Calculated properties

According to HSE, the Si_Ga-Vac_P associate in zinc-blende gallium phosphide (charge +1, spin 1/2, about Cs symmetry, nucleus: Ga with 3 P at 2.38 to 2.44 Å, 3.65 Å from the atom with the most spin, mean of 2 alike) (remark: this charge is never the stable one) has a Voronoi atomic spin population ρ of 0.090 electrons, an integrated s spin density inside the atomic PAW sphere of 0.025 electrons, an atomic p spin population ρp (PAW sphere) of 0.037 electrons and a d-orbital spin population in the atom's PAW sphere of 0.005 electrons.
At the DD-PBE0 on HSE06 geometries level, the Al_Zr-La_Hf associate in ordered Hf0.5Zr0.5O2 in Pc (polar orthorhombic phase, Hf and Zr in alternate (001) planes, charge -1, spin 1/2, about C1 symmetry, nucleus: Hf with 7 O at 2.05 to 2.27 Å, 2.11 Å from the atom with the most spin) (remark: this charge is never the stable one) shows a Voronoi atomic spin population ρ of -0.016 electrons.